Simulation summary

With MS1, we obtain for L10 CoNi (P4/mmm) (started as P4/mmm) a calculated band gap of 0.00 eV.

Calculations on CuLa2N3 (Immm, #71) with PBEsol yield a bulk modulus of 145 GPa.